Calculated properties

formula & space group & case & method & remark & result \\
\hline
HCHO adsorbed on the (111) surface of rhodium precovered with 1.3 hfac per nm² & - & 1.57 nm² cell, hfac: hexafluoroacetylacetonate & rev-vdW-DF2 & this method missed its lab check on clean surfaces & adsorbate binding energy (negative = attractive) -1.21 eV \\
NiSi & Pnma & K migration by the vacancy mechanism, on Si's site, paired with a vacancy of Si, axes b < a < c & optB86b-vdW on r2SCAN geometries & not checked against measurements; an upper bound; activation energies built on it missed their lab check & diffusion barrier along [010] 1.01 eV; upper limit on the migration energy for diffusion in all three dimensions 2.08 eV; E_saddle,max (solute hops) − E_min (solute–vacancy pair) 0.30 eV \\